PBEsol on rescaled r2SCAN geometries run on RhAl [Pm-3m], interstitial fluorine, P_HF = P_H2 = 1 bar, solid solution only, compounds not considered (remark: not checked against measurements) finished: log₁₀ solubility of F (F/host atomic ratio) at 100 °C = -56.1, log₁₀ solubility of F (F/host atomic ratio) at 400 °C = -33.1, log₁₀ solubility of F (F/host atomic ratio) at 800 °C = -22.3
HSE run on β-Si3N4 [P6_3/m], silicon-site vacancy neighboring interstitial oxygen, charge -3, spin 1/2, about Cs symmetry, nucleus: Si with 4 N at 1.73 to 1.75 Å, 2.86 Å from the atom with the most spin (remark: the isotropic part lacks core polarization) finished: Fermi-contact hyperfine coupling a for silicon-29 = 0.88 MHz, A_dip(²⁹Si) (A∥ = A_iso + 2A_dip) = -0.67 MHz
RPBE on rescaled rev-vdW-DF2 geometries run on Hf in place of one Mo atom 0.7 Å below the stepped Mo(321) surface (remark: the same calculation in rev-vdW-DF2 missed its lab check on pure metals) finished: substitution energy of Hf for Mo relative to bulk Hf and bulk Mo = -0.90 eV, energy change on moving the impurity to this site from an equivalent site 4.0 Å below the surface = -0.53 eV
transition-state theory on RPBE with PBEsol's prefactor run on lone Ru adatom at an A step (square microfacet) of Ru(0001), with Ag at every third step-edge site (remark: the same calculation in r2SCAN+rVV10 missed its lab check on barriers; the adatom is metastable, as it's lower once it enters or rearranges the surface; the added element's arrangement is assumed) finished: step-edge diffusion hop rate per path along the lower side of the step at 25 °C = 4e-13 s⁻¹, step-edge diffusion hop rate per path along the lower side of the step at 100 °C = 4.5e-08 s⁻¹, step-edge diffusion hop rate per path along the lower side of the step at 250 °C = 0.026 s⁻¹, step-edge diffusion hop rate per path along the lower side of the step at 400 °C = 40 s⁻¹
ωB97M-V//r2SCAN+rVV10 run on TiCl4 adsorbate on a bare α-MoO3(010) slab, intact molecule, surface coverage 0.77 nm^-2 (remark: not checked against measurements) finished: adsorption energy E_ads (negative = exothermic) = -0.40 eV
PBEsol (partly with r2SCAN force constants) + T-matrix run on 4H-SiC, tungsten on the silicon site, 4H structure, k site of the Si sublattice, defect charge +2 (remark: not checked against measurements; the defect's scattering is probably a little low; a weak resonance can come from the cell's size; from a small supercell, whose images affect the defect strongly) finished: resonant frequency of phonon–defect scattering = 3.5 THz
rev-vdW-DF2 run on reaction of adsorbed RhCl(CO)2 with adsorbed BH2 to form adsorbed Rh(CO)2 and BH2Cl on Rh(111) (remark: this method puts whole depositions too far uphill) finished: energy change of the surface reaction, each species adsorbed on its own = 0.14 eV
LAK on r2SCAN geometries run on amorphous InGaZnO4 generated with a cooling rate of 270 K/ps, O atom (bonded to 2 In and 2 Zn; to 2 In and 1 Zn without the defect; 3.38 Å from the defect) at an O vacancy (charge 0; the missing O was bonded to 1 In, 1 Ga and 2 Zn; nearest metals In at 1.6 Å, Zn at 1.8 Å, Ga at 2.3 Å, Zn at 2.8 Å and Ga at 3.4 Å) (remark: such values missed their lab check; a learned potential made the glass) finished: ¹⁷O quadrupole coupling C_Q (eQV_zz/h) = 2.72 MHz
PW6B95-D3(BJ)//ωB97X-D3(BJ) run on gas-phase insertion reaction of SiCl2 with AlCl3 giving Al(SiCl3)Cl2 finished: reaction enthalpy ΔHr (298 K) = -87.1 kJ mol⁻¹
rev-vdW-DF2 run on clean alpha-Al2O3 (0001), ordered monolayer of the carboxylic acid C9H18O2 (R-COOH → RCOO* + H*, R = octyl, H* on a surface anion), grafting density 3.41 molecules/nm², 2 per simulation cell (remark: not checked against measurements) finished: average reaction energy per adsorbate (uncoated surface and gas as reference, negative = favourable) = -2.86 eV, area-normalised energy of reaction between the uncoated substrate and the vapour (negative when exothermic) = -9.7 eV/nm²
r2SCAN-D4/SMD//B3LYP-D4 run on aqueous reaction HF + H15FSi10 (SMILES F[SiH]1[SiH]2[SiH2][SiH]3[SiH2][SiH]([SiH2]2)[SiH2][SiH]1[SiH2]3) → H16F2Si10 (SMILES F[SiH](F)[SiH]1[SiH2][SiH]2[SiH2][SiH2][SiH2][SiH]([SiH2]2)[SiH2]1), 1 M undissociated species in pure water, implicit solvent only (remark: checked against only a few measurements; the continuum hydrates HF too weakly) finished: reaction free energy at 25 °C = -86.3 kJ mol⁻¹
rev-vdW-DF2//r2SCAN+rVV10 run on Si0.5Ge0.5(100)-(2×1):Cl (one Cl per dimer atom), etch step (*Ge)(*Si)GeCl2 + Cl2(g) → (*Si)GeCl3 + *GeCl (Cl2 breaking the Ge-Ge back bond; once the site has reacted with 1 Cl2), at the Ge that starts bonded to Cl at 2.18, Cl at 2.27, Si at 2.44 and Ge at 2.52 Å, whose 2.52 Å bond breaks, 1.22 nm² cell (remark: not checked against measurements; includes the strain of a crowded layer; one random arrangement of the alloy) finished: energy of adsorption before reaction (negative = favourable) = -0.01 eV, energy of reaction (infinitely separated reactants to product) = -1.68 eV